Simulation summary

When an isolated pair of neutral O and Tc atoms (lowest electronic state found, the interaction energy over the bare nuclei's repulsion) is calculated with scalar-relativistic r²SCAN (remark: not checked against measurements), the screening function (0.45 Å apart) is 0.0852, the screening function (0.5 Å apart) is 0.0703, the screening function (0.6 Å apart) is 0.0467 and the screening function (0.7 Å apart) is 0.0295.
When a neutral K atom interacting with a neutral Ba atom in vacuum (lowest-lying state found, rV(r)/(Z_1Z_2) in atomic units) is calculated with scalar-relativistic r²SCAN (remark: not checked against measurements), the screening function (1.2 Å apart) is 0.00725, the screening function (1.3 Å apart) is 0.00562, the screening function (1.4 Å apart) is 0.00439, the screening function (1.5 Å apart) is 0.00341, the screening function (1.6 Å apart) is 0.00267 and the screening function (1.8 Å apart) is 0.00165.
When a neutral H atom interacting with a neutral Ar atom in vacuum (lowest-lying state found, rV(r)/(Z_1Z_2) in atomic units) is calculated with scalar-relativistic r²SCAN (remark: not checked against measurements), the screening function (0.05 Å apart) is 0.719, the screening function (0.07 Å apart) is 0.646, the screening function (0.1 Å apart) is 0.553, the screening function (0.125 Å apart) is 0.489, the screening function (0.15 Å apart) is 0.436 and the screening function (0.2 Å apart) is 0.357.
When a neutral V atom interacting with a neutral Y atom in vacuum (lowest-lying state found, rV(r)/(Z_1Z_2) in atomic units) is calculated with scalar-relativistic r²SCAN (remark: not checked against measurements), the screening function (0.6 Å apart) is 0.0403, the screening function (0.7 Å apart) is 0.0281 and the screening function (0.8 Å apart) is 0.0191.